We ran GGA-PBEsol on Hf2ZrPtS8 in C2/m and found that its Hill shear modulus is 25.88 GPa, its Young's modulus E in the Hill approximation is 64.63 GPa, its isotropic Poisson ratio (VRH) is 0.249, its aggregate compressional wave velocity VP is 3.631 km/s and its polycrystalline transverse sound velocity is 2.100 km/s.

We ran PET-OMat-S (machine-learned potential) on Al2 As1 Bi1 Te4 in P2/m and found that its Hill shear modulus is 18.96 GPa, its Young's modulus E in the Hill approximation is 49.85 GPa, its highest zone-center phonon frequency of the computed cell is 204.5 cm-1, its isotropic Poisson ratio (VRH) is 0.315, its aggregate compressional wave velocity VP is 3.340 km/s and its polycrystalline transverse sound velocity is 1.738 km/s.

We ran rVV10 on S5 Se3 Ti1 Zr3 in P3m1 and found that its Hill shear modulus is 19.10 GPa, its Young's modulus E in the Hill approximation is 48.85 GPa, its elastic tensor component C11 is 115.4 GPa, its elastic tensor component C12 is 26.50 GPa, its elastic tensor component C13 is 12.47 GPa and its elastic tensor component C33 is 41.57 GPa.

When orthorhombic InS in Pnnm is calculated with GGA-PBEsol, the Hill shear modulus is 20.04 GPa, the Young's modulus E in the Hill approximation is 50.09 GPa, the isotropic Poisson ratio (VRH) is 0.250, the aggregate compressional wave velocity VP is 3.372 km/s and the polycrystalline transverse sound velocity is 1.947 km/s.

We ran SevenNet-0 (machine-learned potential) on Co2 La1 Rh1 in R-3m and found that its Hill shear modulus is 28.04 GPa, its Young's modulus E in the Hill approximation is 77.17 GPa, its elastic tensor component C11 is 205.6 GPa, its elastic tensor component C12 is 132.9 GPa, its elastic tensor component C13 is 56.39 GPa and its elastic tensor component C33 is 113.7 GPa.

When In1 Li1 O6 Si2 in C222 is calculated with GGA-PBEsol, the Hill shear modulus is 22.25 GPa, the Young's modulus E in the Hill approximation is 62.03 GPa, the isotropic Poisson ratio (VRH) is 0.394, the aggregate compressional wave velocity VP is 6.353 km/s and the polycrystalline transverse sound velocity is 2.658 km/s.

We ran MACE-MPA-0 (machine-learned potential) on Au1 La2 Li1 O2 Se2 in P-4m2 and found that its Hill shear modulus is 20.38 GPa, its Young's modulus E in the Hill approximation is 55.61 GPa, its elastic tensor component C11 is 134.5 GPa, its elastic tensor component C12 is 46.71 GPa, its elastic tensor component C13 is 48.13 GPa and its elastic tensor component C33 is 79.51 GPa.

When Ba2 Br1 Sb1 in R-3m is calculated with PET-OMAD-S (machine-learned potential), the Hill shear modulus is 13.61 GPa, the Young's modulus E in the Hill approximation is 33.92 GPa, the elastic tensor component C11 is 41.48 GPa, the elastic tensor component C12 is 14.62 GPa, the elastic tensor component C13 is 14.90 GPa and the elastic tensor component C33 is 30.31 GPa.

We ran r²SCAN on Ca1 Mg3 O4 in Pmmm and found that its Hill shear modulus is 111.0 GPa, its Young's modulus E in the Hill approximation is 267.4 GPa, its isotropic Poisson ratio (VRH) is 0.204, its aggregate compressional wave velocity VP is 9.243 km/s and its polycrystalline transverse sound velocity is 5.634 km/s.

We ran r²SCAN on Nb2Fe3Co in R-3m (remark: doubtful) and found that its Hill shear modulus is 90.50 GPa, its Young's modulus E in the Hill approximation is 231.8 GPa, its elastic tensor component C11 is 288.2 GPa, its elastic tensor component C12 is 107.3 GPa, its elastic tensor component C13 is 118.5 GPa and its elastic tensor component C33 is 325.4 GPa.

When Cs2Rb3AgO2Te in Pmm2 is calculated with GAM, the Hill shear modulus is 5.52 GPa, the Young's modulus E in the Hill approximation is 15.00 GPa, the highest zone-center phonon frequency of the computed cell is 450.3 cm-1, the excess enthalpy over a mechanical mixture of P4/mmm Cs5AgO2Te and P4/mmm Rb5AgO2Te is 4.977 meV atom⁻¹, the isotropic Poisson ratio (VRH) is 0.357 and the aggregate compressional wave velocity VP is 2.586 km/s.

When Ca2 Sn1 Te3 in Immm is calculated with GGA-PBEsol, the Hill shear modulus is 24.24 GPa, the Young's modulus E in the Hill approximation is 61.08 GPa, the isotropic Poisson ratio (VRH) is 0.260, the aggregate compressional wave velocity VP is 3.821 km/s and the polycrystalline transverse sound velocity is 2.176 km/s.

We ran PET-MAD-S 1.6 (machine-learned potential) on YPdAu4 in R3m and found that its Hill shear modulus is 44.60 GPa, its Young's modulus E in the Hill approximation is 120.3 GPa, its elastic tensor component C11 is 200.1 GPa, its elastic tensor component C12 is 106.9 GPa, its elastic tensor component C13 is 94.84 GPa and its elastic tensor component C33 is 196.6 GPa.

When ZrGa2Ge in I4/mmm is calculated with PET-OMAD-S (machine-learned potential), the Hill shear modulus is 58.47 GPa, the Young's modulus E in the Hill approximation is 147.4 GPa, the elastic tensor component C11 is 193.6 GPa, the elastic tensor component C12 is 108.5 GPa, the elastic tensor component C13 is 35.87 GPa and the elastic tensor component C33 is 188.8 GPa.

We ran MACE-MPA-0 (machine-learned potential) on Al1 Au1 Ti1 in P-6m2 and found that its Hill shear modulus is 52.73 GPa, its Young's modulus E in the Hill approximation is 138.6 GPa, its relative energy E_rel (reference: F-43m structure) is -117.6 meV atom⁻¹, its isotropic Poisson ratio (VRH) is 0.315, its aggregate compressional wave velocity VP is 4.676 km/s and its polycrystalline transverse sound velocity is 2.432 km/s.

When Nb1 Ru2 Ta1 in P4/mmm is calculated with PET-OMAD-S (machine-learned potential), the Hill shear modulus is 75.81 GPa, the Young's modulus E in the Hill approximation is 205.4 GPa, the elastic tensor component C11 is 376.3 GPa, the elastic tensor component C12 is 146.9 GPa, the elastic tensor component C13 is 189.0 GPa and the elastic tensor component C33 is 325.1 GPa.

We ran PET-OMat-S (machine-learned potential) on C3 Hf4 Ta1 V1 in P3m1 and found that its Hill shear modulus is 69.77 GPa, its Young's modulus E in the Hill approximation is 182.4 GPa, its elastic tensor component C11 is 326.8 GPa, its elastic tensor component C12 is 78.00 GPa, its elastic tensor component C13 is 74.51 GPa and its elastic tensor component C33 is 310.1 GPa.

We ran MACE-MPA-0 (machine-learned potential) on Al3 Ca2 Rh1 in R-3m and found that its Hill shear modulus is 44.37 GPa, its Young's modulus E in the Hill approximation is 110.6 GPa, its elastic tensor component C11 is 129.7 GPa, its elastic tensor component C12 is 42.36 GPa, its elastic tensor component C13 is 45.60 GPa and its elastic tensor component C33 is 128.9 GPa.

We ran PET-MAD-S 1.6 (machine-learned potential) on ScHf2N3 in P-3m1 and found that its Hill shear modulus is 152.9 GPa, its Young's modulus E in the Hill approximation is 373.7 GPa, its elastic tensor component C11 is 417.8 GPa, its elastic tensor component C12 is 115.4 GPa, its elastic tensor component C13 is 139.3 GPa and its elastic tensor component C33 is 394.6 GPa.

We ran GFN1-xTB (tight binding) on Ga5 N4 P1 in Imm2 and found that its Hill shear modulus is 47.08 GPa, its Young's modulus E in the Hill approximation is 119.2 GPa, its isotropic Poisson ratio (VRH) is 0.266, its theoretical Vickers hardness (Hv, empirical model) is 7.109 GPa, its aggregate compressional wave velocity VP is 5.480 km/s and its polycrystalline transverse sound velocity is 3.096 km/s.

We ran PET-OMat-S (machine-learned potential) on Au1 In1 Zr1 in P6_3mc and found that its Hill shear modulus is 40.64 GPa, its Young's modulus E in the Hill approximation is 106.3 GPa, its elastic tensor component C11 is 178.1 GPa, its elastic tensor component C12 is 81.67 GPa, its elastic tensor component C13 is 71.50 GPa and its elastic tensor component C33 is 89.03 GPa.

We ran MACE-MPA-0 (machine-learned potential) on Al1 C2 Ti1 V4 in P-6m2 and found that its Hill shear modulus is 60.08 GPa, its Young's modulus E in the Hill approximation is 164.1 GPa, its elastic tensor component C11 is 297.1 GPa, its elastic tensor component C12 is 163.3 GPa, its elastic tensor component C13 is 138.1 GPa and its elastic tensor component C33 is 364.1 GPa.

We ran GGA-PBEsol on Ga1 Li1 Mg1 O3 in Imm2 and found that its Hill shear modulus is 105.9 GPa, its Young's modulus E in the Hill approximation is 256.4 GPa, its isotropic Poisson ratio (VRH) is 0.210, its aggregate compressional wave velocity VP is 7.886 km/s and its polycrystalline transverse sound velocity is 4.776 km/s.

We ran GGA-PBEsol on Cs4KCuO2Te in P4/mmm and found that its Hill shear modulus is 7.51 GPa, its Young's modulus E in the Hill approximation is 20.07 GPa, its elastic tensor component C11 is 36.02 GPa, its elastic tensor component C12 is 8.69 GPa and its elastic tensor component C13 is 13.49 GPa.

We ran PET-OMAD-S (machine-learned potential) on As1 F1 Sr1 Zn1 in P4/nmm and found that its Hill shear modulus is 31.14 GPa, its Young's modulus E in the Hill approximation is 78.94 GPa, its elastic tensor component C11 is 123.5 GPa, its elastic tensor component C12 is 25.76 GPa, its elastic tensor component C13 is 36.95 GPa and its elastic tensor component C33 is 73.39 GPa.

When Ag2 Cd1 I4 in P-42m is calculated with PET-MAD-S 1.6 (machine-learned potential), the Hill shear modulus is 4.86 GPa, the Young's modulus E in the Hill approximation is 13.22 GPa, the elastic tensor component C11 is 19.17 GPa, the elastic tensor component C12 is 12.79 GPa, the elastic tensor component C13 is 14.65 GPa and the elastic tensor component C33 is 19.40 GPa.

When CaSr3S4 in P4/mmm is calculated with PET-OMAD-S (machine-learned potential), the Hill shear modulus is 33.77 GPa, the Young's modulus E in the Hill approximation is 83.65 GPa, the elastic tensor component C11 is 95.79 GPa, the elastic tensor component C12 is 44.72 GPa, the elastic tensor component C13 is 19.34 GPa and the elastic tensor component C33 is 121.5 GPa.

We ran PET-MAD-S 1.6 (machine-learned potential) on Hf1 Mg3 Sc6 Ti2 in Cmmm and found that its Hill shear modulus is 26.50 GPa, its Young's modulus E in the Hill approximation is 68.41 GPa, its highest zone-center phonon frequency of the computed cell is 225.3 cm-1, its excess enthalpy over a mechanical mixture of P4/mmm MgSc2Hf and P4/mmm MgSc2Ti is 6.493 meV atom⁻¹, its isotropic Poisson ratio (VRH) is 0.291 and its aggregate compressional wave velocity VP is 4.892 km/s.

When Nb1 Ta1 Zr1 in P3m1 is calculated with PET-OMat-S (machine-learned potential), the Hill shear modulus is 29.60 GPa, the Young's modulus E in the Hill approximation is 82.74 GPa, the elastic tensor component C11 is 171.0 GPa, the elastic tensor component C12 is 124.4 GPa, the elastic tensor component C13 is 111.0 GPa and the elastic tensor component C33 is 179.9 GPa.

When Cd2 Hg1 S2 Te1 in P3m1 is calculated with PET-MAD-S 1.6 (machine-learned potential), the Hill shear modulus is 14.63 GPa, the Young's modulus E in the Hill approximation is 39.94 GPa, the elastic tensor component C11 is 70.40 GPa, the elastic tensor component C12 is 41.42 GPa, the elastic tensor component C13 is 35.44 GPa and the elastic tensor component C33 is 79.79 GPa.

When MgMoRh2 in P4/mmm is calculated with PET-OMAD-S (machine-learned potential), the Hill shear modulus is 94.33 GPa, the Young's modulus E in the Hill approximation is 238.7 GPa, the elastic tensor component C11 is 328.6 GPa, the elastic tensor component C12 is 78.23 GPa, the elastic tensor component C13 is 125.5 GPa and the elastic tensor component C33 is 219.6 GPa.

When Mo5 Nb4 Ta2 W1 in Cm is calculated with SevenNet-l3i5 (machine-learned potential), the Hill shear modulus is 44.43 GPa, the Young's modulus E in the Hill approximation is 125.0 GPa, the highest zone-center phonon frequency of the computed cell is 230.9 cm-1, the excess enthalpy over a mechanical mixture of P2/m TaNb2Mo3 and P2/m TaNb2W3 is 2.832 meV atom⁻¹, the isotropic Poisson ratio (VRH) is 0.407 and the aggregate compressional wave velocity VP is 5.000 km/s.